Calculations on the arsenic-chlorine pair (As_Si–Cl_C) in 4H-silicon carbide (on the hexagonal site of C and the hexagonal site of Si, net spin 1 μB at charge +1 and 0 μB at charge 0) with hybrid DFT (HSE06) (remark: depends on the cell's size; from an extrapolated curve; such barriers missed their lab check, and real ones can be far lower) yield a classical barrier to hole trapping by the defect in charge state 0, from configuration-coordinate curves of 2.05 eV.
Calculations on a strontium substitutional on zirconium in monoclinic zirconia (net spin 0 μB at charge 0 and 1 μB at charge -1, in a metastable form at charge -1) with DFT (r2SCAN) (remark: one charge is never the lowest (negative U); one vibration describes it poorly; the host also self-traps holes; from an extrapolated curve; such barriers missed their lab check, and real ones can be far lower) yield a classical barrier to hole trapping by the defect in charge state -1, from configuration-coordinate curves of 0.95 eV and a Marcus activation energy for hole capture by the defect in charge state -1 of 0.47 eV.
With hybrid DFT (HSE06), we obtain for the lithium-vacancy pair (Li_Ga–V_O) in beta-gallium oxide (on the Ga site with 4 O neighbours at a mean 1.84 Å and the O site with 3 Ga neighbours at a mean 1.91 Å, net spin 2 μB at charge +2 and 1 μB at charge +1) (remark: the carrier changes its orbital on the way; the host also self-traps holes; from an extrapolated curve; such barriers missed their lab check, and real ones can be far lower) a classical barrier to hole trapping by the defect in charge state +1, from configuration-coordinate curves of 0.07 eV and a Marcus activation energy for hole capture by the defect in charge state +1 of 0.07 eV.
With DD-r²SCAN, we obtain for a nickel substitutional on titanium in anatase titanium dioxide in #141 (net spin 0 μB at charge 0 and 1 μB at charge -1) (remark: the same atoms are lower as another defect; from an extrapolated curve; such barriers missed their lab check, and real ones can be far lower) a height of the crossing point above the initial-state minimum in the configuration coordinate diagram, electron capture at q = 0 of 0.77 eV.